{"compound": "Ta5S8", "space_group": "C2/m", "method": "DFT-r2SCAN", "ΔE_f [eV per atom]": -1.14}